Simulation summary

compound, system, theory, remark, result
thermal Ru ALD (Ru(acac)2(CO)2 + H2O) on Ru(0001), "doses: 10 Pa for 2 s then 100 Pa for 10 s, with 5 s purges, acac: acetylacetonate", a mean-field microkinetic model on optB88-vdW//rev-vdW-DF2 (worse than guessing on published processes), "this model missed its lab check; the model has no sink for the precursor's carbon, so any that stays limits growth; self-limited growth", net Ru atom uptake per ALD cycle at 300 °C 1.9 atoms/nm²; net Ru atom uptake per ALD cycle at 400 °C 2.6 atoms/nm²
"thermal ALD of RuSi on Ru/Si-terminated CsCl-type RuSi(110) from [RuCl2(CO)3]2, then SiH3N(CH3)2", "doses: 10 Pa for 2 s then 100 Pa for 10 s, with 5 s purges", a mean-field microkinetic model on rev-vdW-DF2 (worse than guessing on published processes), "this model missed its lab check; growth from the precursor alone may be false; the model has no sink for the precursor's carbon, so any that stays limits growth; some by-products' volatility is assumed; saturation is unsure, as dense layers rebuild the surface; self-limited growth, off the film's composition, with solid C favoured; the amount may depend on the film's assumed reach", net Ru atom uptake per ALD cycle at 300 °C 14 atoms/nm²; net Si atom uptake per ALD cycle at 300 °C 20 atoms/nm²